First-principles data

Formula; Symmetry; Case; Method; Remark; Result
the gas-phase dissociative ionization e⁻ + ScCl2(SMe) → ScCl(SMe)⁺ + Cl + 2 e⁻; -; -; ωB97M-V//ωB97X-D3(BJ); not checked against measurements; thermochemical threshold energy at 0 K 11.75 eV
F/Si0.5Ge0.5(100)-(2×1) at a coverage of one F on each dimer atom; -; "etch step (*Ge)(*Si)SiF2 + HF(g) → (*Ge)SiF3 + *SiH (HF breaking the Si-Si back bond; once the site has reacted with 1 F2), at the Si that starts bonded to F at 1.59, F at 1.59, Si at 2.34 and Ge at 2.38 Å, whose 2.34 Å bond breaks, 1.22 nm² cell"; r2SCAN+rVV10; one random arrangement of the alloy; "Si-F distance at the transition state (a bond that the reaction forms) 1.79 Å; Si-H distance at the transition state (a bond that the reaction forms) 1.90 Å; F-H distance at the transition state (a bond that the reaction breaks) 1.10 Å; Si-Si distance at the transition state (a bond that the reaction breaks) 2.83 Å; lower bound on the transition state's imaginary frequency 721 cm-1"
breithauptite (NiSb); P63/mmc; r2SCAN structure; DFT-PBEsol; -; mean Fermi velocity 7.84 ×10⁵ m/s
B2 IrGa; -; structure optimized with r2SCAN; LAK + Boltzmann transport with a constant mean free path; not checked against measurements; "transverse orbital magnetoresistance Δρ/ρ (averaged over three axes, with field times mean free path at 100 T nm) 1.3 %; transverse orbital magnetoresistance Δρ/ρ (averaged over three axes, with field times mean free path at 1000 T nm) 41 %; longitudinal orbital magnetoresistance Δρ/ρ (averaged over three axes, with field times mean free path at 100 T nm) 0.49 %; longitudinal orbital magnetoresistance Δρ/ρ (averaged over three axes, with field times mean free path at 1000 T nm) 5.7 %"
CuCl2(001); -; reaction Cu* + Cl* + CH4(g) → Cu(CH3)* + HCl(g) at a top Cu atom (originally bonded to 4 Cl), 1.67 nm² cell; rev-vdW-DF2//r2SCAN+rVV10; "not checked against measurements; a lower magnetic state may exist; a state may be metastable; an electron also moves, which the equation doesn't show; its electronic state is in doubt"; reaction energy of the ligand's uptake 1.19 eV
glassy InGaZnO4; -; "O atom (bonded to 3 In and 1 Zn; 3.77 Å from the defect) at an O vacancy holding one H (charge -1; as H on metal; the missing O was bonded to 2 In and 2 Zn; nearest metals In at 2.0 Å, Zn at 2.0 Å, In at 2.5 Å, Zn at 2.8 Å and Ga at 3.6 Å)"; DFT (r2SCAN); "such values missed their lab check; a learned potential made the glass; it may ionize in a larger cell; metals trap two of the electrons, and in HSE06 such forms are almost never as stable as charge +1; the sign means little, as η is near 1"; "quadrupole coupling C_Q of ¹⁷O -2.39 MHz; field-gradient asymmetry η 0.90"
gas-phase dissociation ZrEt → Zr + C2H5; -; -; ωB97M-V//ωB97X-D3(BJ); "not checked against measurements; a ground state's spin is unsure; an atom's spin-orbit lowering may be too small"; bond dissociation energy at 0 K 2.33 eV
amorphous oxide with a metal composition of In:Ga:Zn = 2:1:1; -; "O atom (bonded to 1 In and 2 Ga; 3.17 Å from the defect) at an O vacancy holding two H (charge 0; as two H on metals; the missing O was bonded to 4 In; nearest metals In at 1.9 Å, In at 2.4 Å, In at 2.6 Å, In at 3.5 Å and In at 3.6 Å)"; HSE06 on r2SCAN geometries; "such values missed their lab check; a learned potential made the glass; includes a lasting rearrangement of the glass"; quadrupole coupling C_Q of ¹⁷O 5.57 MHz
initially bare (-111)-oriented monoclinic ZrO2 with 6.8 × 10¹⁴ S atoms/cm² incorporated in place of O; -; 1.33 nm² surface cell; r2SCAN+rVV10; -; "mean Bader charge (added S bonded to 3 Zr) -1.11 e; mean S-Zr bond length (added S bonded to 3 Zr) 2.582 Å"
the gas-phase dissociative ionization e⁻ + SO(OH)2 → SO2(OH) + H⁺ + 2 e⁻; -; parent molecule: sulfurous acid; r2SCAN-D4//ωB97X-D3(BJ); not checked against measurements; thermochemical threshold energy at 0 K 17.01 eV
intermediate of the gas-phase ligand exchange Sc(N(CH3)2)3 + AlH3 → ScH(N(CH3)2)2 + AlH2(N(CH3)2); -; spin multiplicity 1, containing both the breaking and the forming bonds; ωB97X-D3(BJ); -; "Sc-N distance (bond that the reaction breaks) 2.21 Å; Sc-N Mayer bond order (bond that the reaction breaks) 0.43; Al-H distance (bond that the reaction breaks) 1.71 Å; Al-H Mayer bond order (bond that the reaction breaks) 0.56; Sc-H distance (bond that the reaction forms) 2.03 Å; Sc-H Mayer bond order (bond that the reaction forms) 0.41"
tungstic oxide; P21/c; substitutional ruthenium on the tungsten site (Ru_{W}); hybrid DFT (HSE06); "less sure for a partly filled d or f shell; the host's gap is unsure"; "transition level above valence band (0/-1) 1.34 eV; transition level below conduction band (0/-1) 1.77 eV; transition level above valence band (-1/-2) 2.02 eV; transition level below conduction band (-1/-2) 1.09 eV"
vacancy-compensated Nd-doped Pca2₁ ZrO2, Nd on 6.25% of cation sites and vacancies on 1.56% of O sites; -; (001) film, +2% biaxial strain, Zr30Nd2O63 SQS cell, single domain, axis 1 = long axis, axis 3 ∥ P (fluorite reference); DFT (r2SCAN); not checked against measurements; piezoelectric constant d33,f of a clamped film (along its normal) -6.74 pm/V
the gas-phase ion-pair formation e⁻ + GaMe2I → GaMe2⁺ + I⁻ + e⁻; -; -; ωB97M-V//ωB97X-D3(BJ); not checked against measurements; thermochemical threshold energy at 0 K 6.31 eV
Si2N2O with an amorphous structure; -; one Kr atom; r2SCAN+rVV10; "not checked against measurements; a learned potential made the glass; in some cells counted from a lower form of the glass"; "solution energy at the lowest site (from the free gas, negative if bound, median over 5 cells) 0.60 eV; solution energy at the lowest site with zero-point energy (from the free gas, negative if bound, median over 5 cells) 0.62 eV"
Ru(0001) slab with an ordered (2×2) overlayer of O adatoms in threefold hcp positions (¼ monolayer); -; "C atom (in C2H6N; bonded to 3 H and N; C-N 1.47 Å) of the adsorbed product of the step SiMe3(NMe2) → SiMe3* + NMe2*, adsorbed at an areal density of 0.99/nm²"; RPBE ΔSCF on r2SCAN+rVV10 geometries; "its lab check passed, but had no case like this; the product may have lower forms"; core-level C 1s binding energy (from the Fermi level, calibrated to one measured line) 285.17 eV
gaseous BH3(OMe2); -; name: (dimethyl ether)trihydridoboron; ωB97X-D3(BJ); -; "Hirshfeld charge on the B atom -0.05 e; Hirshfeld charge on each lone H on the central B -0.10 e; Hirshfeld charge on the dimethyl ether ligand 0.36 e"
a-GaZnO (Ga:Zn = 1:5); -; "Zn atom (neighbours O at 1.95, 1.95, 2.03 and 2.06 Å; nearest metal Ga at 2.72 Å; 4.51 Å from the defect) at interstitial H (charge 0; as H on metal; nearest metals Zn at 1.7 Å, Zn at 1.8 Å, Zn at 3.0 Å, Zn at 3.2 Å and Zn at 3.3 Å)"; HSE06 on r2SCAN geometries; "a learned potential made the glass; the isotropic part lacks core polarization; this form is never the stable one in HSE06"; "isotropic ⁶⁷Zn hyperfine coupling -4.6 MHz; principal ⁶⁷Zn hyperfine value (smallest in size) -4.0 MHz; principal ⁶⁷Zn hyperfine value (middle in size) -4.8 MHz; principal ⁶⁷Zn hyperfine value (largest in size) -4.9 MHz"
InGaZnO4 (R3m) with Ti on 11.1% of the In sites (1.4×10²¹ cm⁻³); -; crystal with Ga and Zn in separate layers, periodic array of neutral dopants, at the undoped r2SCAN lattice; DFT (r2SCAN); not checked against measurements; "mean linear lattice strain if the cell were freed -0.165 %; lattice strain along c if the cell were freed -0.039 %; lattice strain perpendicular to c if the cell were freed -0.228 %; linear lattice strain per dopant density -1.21 Å³; calculated change in the band gap from the dopants' lattice strain alone 0.016 eV"
a-Ta2O5 (4.7 OH/nm²); -; "surface Ta atom (bonded to 5 O; 3.6 Å below the surface's top heavy atom; one of 4 alike)"; r2SCAN ΔSCF on r2SCAN+rVV10 geometries; "its lab check passed, but had no case like this; one small patch, and a learned potential made the glass; the surface is metastable, as it has a lower form; less sure for a transition metal in a compound"; "core-level Ta 4f7/2 binding-energy shift (relative to the substrate's own line) -0.14 eV; initial-state part of the Ta 4f7/2 shift (relative to the substrate's own line) -0.30 eV; final-state (screening) part of the Ta 4f7/2 shift (relative to the substrate's own line) 0.16 eV"
gaseous Mo(SiH3)I3; -; -; ωB97M-V//ωB97X-D3(BJ); the singlet is spin-contaminated, so the true gap may be twice this; energy of the singlet relative to the triplet 38.0 kJ/mol
NbVP (niobium vanadium phosphide); Pnma; r²SCAN meta-GGA geometry, axes labelled c, a, b from longest to shortest; r2SCAN + Boltzmann transport with a constant mean free path; this method missed its lab check; "ordinary weak-field Hall coefficient at 295 K (negative if electron-like) (field along a) -2.88 ×10⁻¹⁰ m³/C; ordinary weak-field Hall coefficient at 295 K (negative if electron-like) (field along b) -1.00 ×10⁻¹⁰ m³/C; ordinary weak-field Hall coefficient at 295 K (negative if electron-like) (field along c) -1.06 ×10⁻¹⁰ m³/C; ordinary weak-field Hall coefficient at 295 K (negative if electron-like) (averaged over directions) -1.65 ×10⁻¹⁰ m³/C"
Rh(acac) adsorbed on Rh(111) precovered with 2.5 I per nm²; -; 1.57 nm² cell, acac: acetylacetonate; RPBE//rev-vdW-DF2; the same calculation in rev-vdW-DF2 missed its lab check on clean surfaces; formation energy (against Rh(s), CH4(g), H2O(g) and H2(g)) 7.80 eV
Rh(acac)3 adsorbed on Si-terminated MnP-type RhSi(011) (axes b < a < c); -; acac: acetylacetonate; optB88-vdW//rev-vdW-DF2; the same calculation in rev-vdW-DF2 missed its lab check; "adsorption energy (negative if bound) -1.85 eV; formation energy (against Rh(s), CH4(g), H2O(g) and H2(g)) 14.28 eV"
bare m-HfO2(001) surface; -; "Cl atom (in Cl3Ti; bonded to Ti) of reacted TiCl4 (split into Cl3Ti (on Hf and O) and Cl (on Hf)), adsorbed at an areal density of 0.95/nm²"; HSE06 ΔSCF on r2SCAN+rVV10 geometries; "its lab check passed, but had no case like this; the surface is metastable, as it has a lower form; other products may be lower"; core-level Cl 2p3/2 binding energy (from the vacuum level of the adsorbate-free surface, calibrated to one measured line) 204.45 eV
Hf0.5Zr0.5O2 + 6.25 at.% Sc (cation basis), orthorhombic Pbca, antipolar, with 1.56% of O sites empty to balance the dopant charge; -; Hf15Zr15Sc2O63 SQS supercell, one configuration, matched to the polar phase's (001) plane at 0% biaxial strain, own lowest-energy orientation; HSE06 on r2SCAN+rVV10 geometries; not checked against measurements; energy relative to the polar Pca21 film -5.4 meV per formula unit
reaction Co(EtCp)2(g) + 2 Al(CH3)2Cl(g) + 11/2 H2(g) → CoAl(s) + Al(CH3)Cl2(g) + 7 C2H4(g) + 2 CH3(g) + CH4(g); -; -; rev-vdW-DF2; this method missed its lab check, putting depositions too far uphill; "electronic reaction energy 3.83 eV; reaction free energy with each gas at 1 bar (200 °C) 1.86 eV; reaction free energy with each gas at 1 bar (300 °C) 1.37 eV; reaction free energy with each gas at 1 bar (400 °C) 0.90 eV"
bare α-Al2O3(0001); -; "surface O atom (bonded to 3 Al, and to C of the adsorbate; level with the adsorbate-free surface's top heavy atom) beside intact adsorbed CO2, coverage 0.73 per nm²"; PBEsol ΔSCF on r2SCAN+rVV10 geometries; -; "core-level O 1s binding energy (from the vacuum level of the adsorbate-free surface, calibrated to one measured line) 538.45 eV; core-level O 1s binding-energy shift (relative to the substrate's own line) 2.99 eV"
β-Si3N4(0001) with a mixed termination of 6.0 NH2 nm⁻² and 6.0 NH nm⁻²; -; "etch step (*N)2SnF2 + HCl(g) → (*N)SnClF2 + *NH (HCl breaking the Sn-N back bond; once the site has reacted with 1 HF; Sn in place of the reacting Si atom; the site also has a dative bond to *NH2), 1.50 nm² surface cell"; transition-state theory on HSE06-D3(BJ)//r2SCAN+rVV10 with a ωB97M-V cluster correction; "r2SCAN+rVV10 missed its lab check on barriers; a higher saddle may lie on the way; a lower adsorbed state, with the proton already passed, may exist; a proton is already shared or passed in the adsorbed state"; "log10 of the rate constant of crossing the barrier in s⁻¹ (from the adsorbed state, 25 °C) -35.1; log10 of the rate constant of crossing the barrier in s⁻¹ (from the adsorbed state, 250 °C) -14.7; log10 of the rate constant of crossing the barrier in s⁻¹ (from the adsorbed state, 600 °C) -3.7"
copper dialuminide; I4/mcm; vacancy-assisted indium migration, on the Al sublattice, in a pair with one Al vacancy; optB86b-vdW on r2SCAN geometries; not checked against measurements; solute-vacancy binding energy (positive if they attract) 0.34 eV
Mo(110) with 3.6×10¹⁴ cm⁻² F adsorbed on the terrace; -; etch step *MoOF + *F → MoOF2(g) (the Mo is an adatom, and takes F from the terrace), 1.12 nm² surface cell; r2SCAN+rVV10; the open-shell product is less sure; zero-point correction to the reaction energy (to the separated products) -0.04 eV
rutile stannic oxide; P42/mnm; hydrogen in an interstitial position (H_{i}), charge +1, Cs symmetry, local vibrational mode: the 3rd highest of 3, a bend or wag of H across its bond to O; PBEsol at r2SCAN's lattice; -; harmonic wavenumber 886 cm-1